Crystal & Symmetry & Functional & Lowest phonon among the waves that double the cell (negative if imaginary) by r2SCAN+U [cm⁻¹] & Highest phonon at Γ without the LO shift by r2SCAN+U [cm⁻¹] & Lowest optical phonon at Γ (negative if imaginary) by r2SCAN+U [cm⁻¹] & Top of the phonon spectrum by r2SCAN+U [cm⁻¹] \\
\hline
CdCu$_9$K$_2$O$_{26}$V$_6$ & Pm, No. 6 & harmonic phonons (r2SCAN+U, with PBEsol+U's Born charges) & -3 & 951 & 32 & 990 \\